tetragonal LaP2O4I (space group P4/mmm, No. 123) by r2SCAN → lowest optical phonon frequency at Γ (imaginary shown as negative) -525.4 cm⁻¹
tetragonal ordered ZnSe0.8Te0.2 (space group I-4m2, No. 119), under biaxial strain of +2% in the (100) plane, other dimensions fixed by HSE06 → calculated lowest direct band-gap energy E_dir 1.744 eV, strain energy 8.066 meV per atom, average in-plane stress (σ_xx + σ_yy)/2 (tensile > 0) 2.548 GPa
orthorhombic Mg2BaO3 (space group Immm, No. 71), pressurized to 4 GPa by r2SCAN+D3(BJ) → average volume per atom 12.7 Å^3/atom
monoclinic HgCdPdRb2Cl8 (space group Cm, No. 8) by PET-OMat-S (machine-learned potential) → average volume per atom 30.6 Å^3/atom